Simulation summary

Bi5Sb3O14 in P-1, triclinic | TPSS (remark: doubtful: it includes the strain energy of another functional's geometry) | ΔE_mix vs. P-1 Bi4O7 and P-1 Sb4O7 -39.95 meV per atom